DFT (r2SCAN) gives KMoPO5Cl (100) [P4/nmm] (9.7-Å-thick slab) a magnetic moment of 0.11 μB/atom. HSE06+D3(BJ) gives a neutral Se interstitial in TaMo2S3Se3 [Cm] (27-atom cell) an electronic density of states near the Fermi level (within about 0.4 eV) of 0.153 states/eV per atom. TM predicts that a neutral Te vacancy defect (site 2 of 2) in ordered Sc3SiTe1.5Se0.5 [P-1] (periodic cell with 36 atoms) has an electronic density of states near the Fermi level (within about 0.4 eV) of 0.440 states/eV per atom. r²SCAN+D3(BJ)-ATM gives a substitutional Sn impurity at the Al site (site 1 of 5) in Ga3Al5N7P [P3m1] (substitution level 1/15) a substitution energy E_sub of 5.12 eV. DFT (r2SCAN) predicts that a substitutional Se impurity at the Te site in Pd6SnTe2 [P31m] (substitution level 1/12) has an electronic density of states near the Fermi level (within about 0.4 eV) of 0.417 states/eV per atom. vdW-DF-C09 gives a neutral In vacancy defect in Au3In4 [I-43d] (periodic cell with 28 atoms) (remark: doubtful) an electronic density of states near the Fermi level (within about 0.4 eV) of 0.323 states/eV per atom. HSE06+D3(BJ) gives a 2D sheet of ordered MoS1.4Se0.2Te0.4 [Cm] (2-layer) (remark: doubtful) an ionization energy of 5.69 eV. hybrid DFT (HSE06) gives a neutral O vacancy defect (next to 1 Cd, 3 Mg and 2 Zn) in ordered Mg0.5Cd0.25Zn0.25O [P4/mmm] (32-atom cell, chemical potentials of the pure elements) (remark: doubtful: it includes the strain energy of another functional's geometry) an E_form of 4.61 eV. hybrid DFT (HSE06) predicts that a neutral Si vacancy defect in LiTaRuSi [F-43m] (periodic cell with 32 atoms) has a calculated HOMO-LUMO gap of 0.000 eV. DFT (PBEsol) predicts that Zr2Ti2CrN5 [I4/mmm] has a wavenumber of the lowest-lying optical phonon at the Brillouin zone centre (negative if imaginary) of 107.2 cm⁻¹. DFT (r2SCAN) gives a substitutional Zn impurity at the Ga site (next to 1 Ga, 1 S and 2 Te) in a sheet of ordered GaTe0.5S0.5 (substitution level 1/16) a calculated largest gap near E_F of 1.007 eV and a calculated HOMO-LUMO gap of 0.321 eV. HSE03+SOC gives Sc2GeTe4 (001) [P-1] (12.8-Å-thick slab) a calculated energy gap of 0.58 eV. BEEF-vdW gives Y3AuAl3Ge2 (10-10) [P-62m] (18.1-Å-thick slab) an electronic density of states near the Fermi level (within about 0.2 eV) of 0.468 states/eV per atom. PET-OMAD-S (machine-learned potential) predicts that a substitutional Sb impurity at the Ge site in GeSi6C [Amm2] (substitution level 1/4) has a substitution energy E_sub of 0.89 eV. r²SCAN+rVV10 gives Pt substituting for Ni (site 1 of 3) in Ni5AuAgIn5 [Cm] (1 in 15) a substitution energy E_sub of -0.70 eV. DFT (PBEsol) predicts that ordered InGa0.5Al0.5Se3 [C2/c] has an atomic volume of 25.7 Å³/atom. DFT (r2SCAN) gives the (100) surface of Cu2SiS3 [Cmc21] (16.2 Å film) an ionization energy of 5.20 eV. r²SCAN+SOC gives a neutral Al-on-Mg antisite in MgGa2Al2 [I4/mmm] (periodic cell with 45 atoms) (remark: doubtful) an electronic density of states near the Fermi level (within about 0.4 eV) of 0.260 states/eV per atom. rSCAN predicts that ordered In0.25Al0.75P0.5Sb0.25As0.25 [Cm] (remark: doubtful: it includes the strain energy of another functional's geometry) has an enthalpy of mixing ΔH_mix from the Cm end members InAl3P2As2 and InAl3P2Sb2 of 0.509 meV atom⁻¹. rev-vdW-DF2 gives a substitutional Mg impurity at the Sn site in paolovite (Pd2Sn) (substitution level 1/8) an electronic density of states near the Fermi level (within about 0.4 eV) of 0.328 states/eV per atom. DFT (r2SCAN) gives a neutral In-on-Co antisite in Co2Ni2InSb [P-6m2] (periodic cell with 36 atoms) (remark: not the ground state) an electronic density of states near the Fermi level (within about 0.4 eV) of 0.517 states/eV per atom, a spin polarisation near the Fermi level of -45.11 % and a largest local spin magnetic moment μ_spin of 1.699 Bohr magnetons. DFT (r2SCAN) gives Ti2CuAl3 [P3m1] a formation enthalpy of -0.16 eV per atom. DFT (PBEsol) gives CaZnSbH [R3m] a bulk modulus of 47 GPa. DFT (PBEsol) gives ThNiAl (10-10) [P-62m] (18.0-Å-thick slab) an electron work function of 3.05 eV.